{"compound": "Sc2RuAl", "space_group": "Fm-3m, no. 225", "method": "GGA-PBEsol", "energy of formation [eV per atom]": -0.51}
{"compound": "VCrNi10", "space_group": "C2/m", "method": "PET-OMat-S (machine-learned potential)", "bulk modulus [GPa]": 199}